Mo(NH3)Br3 adsorbed on Mo/N-terminated β-Mo2N(001) by rev-vdW-DF2 (remark: this method missed its lab check; some starts fell apart, so it may be short-lived) -> ΔE$_{form}$ (ref. Mo(s), HBr(g), NH$_3$(g), H$_2$(g)) -5.55 eV
CCHO adsorbed on Ru(0001) by rev-vdW-DF2 (remark: this method missed its lab check) -> ΔE$_f$ (vs. CH$_4$(g), H$_2$O(g), H$_2$(g)) 2.30 eV